Simulation summary

With HSEsol, we obtain for Ru5Ni in P-6m2, no. 187 (at 10 GPa) a computed band gap of 0.00 eV.

In experiments on CaWO4 (I41/a), the electronic permittivity is 3.65 (scheelite, in the basal plane), the refractive index is 1.92 (scheelite, at 589 nm, mean index) and the size of the birefringence is 0.017 (scheelite, at 589 nm). Calculations on scheelite CaWO4 with DFT-r2SCAN yield an average electronic part of the relative permittivity of 3.605, a direction-averaged n(0) of 1.899 and a refractive index difference n_e − n_o of 0.012.